orthorhombic CaO6Ru2Sr [Amm2], neutral oxygen vacancy (site 4 of 4), 30-site supercell; DFT (PBEsol); electronic density of states near the Fermi level (within about 0.4 eV) 0.654 states/eV per atom
cubic cobalt [Fm-3m], substitutional platinum, 1 in every 27 substituted; DFT (PBEsol); electronic density of states near the Fermi level (within about 0.4 eV) 1.130 states/eV per atom; degree of spin polarisation around EF -61.07 %; net spin magnetic moment per cell 42.9 μB; largest on-site spin moment 1.671 μB
orthorhombic Al4Cu2NiPt [Pmm2]; PW91; electronic density of states near the Fermi level (within about 0.4 eV) 0.253 states/eV per atom
Ta2VN3 [P3]; DFT (PBE); electronic density of states near the Fermi level (within about 0.4 eV) 0.195 states/eV per atom
Sr2Pd3Pt [R-3m]; AM05; electronic density of states near the Fermi level (within about 0.4 eV) 0.497 states/eV per atom
orthorhombic AlB8GaLu2 [Amm2], neutral gallium-on-lutetium antisite, 24-site supercell; DFT (r2SCAN); electronic density of states near the Fermi level (within about 0.4 eV) 0.149 states/eV per atom
LuNbSe4 [P-6m2], Mo substituting for Nb, under -1% of biaxial strain in the (0001) plane, 1 in 4; r2SCAN+D3(BJ)-ATM (remark: doubtful); electronic density of states near the Fermi level (within about 0.4 eV) 0.701 states/eV per atom
trigonal Al3AsInN3 [P3m1], zinc substitutional on indium, biaxially strained by +3% in the ordered crystal's own (0001) plane, 1 out of 4; optB88-vdW (remark: doubtful); electronic density of states near the Fermi level (within about 0.4 eV) 0.076 states/eV per atom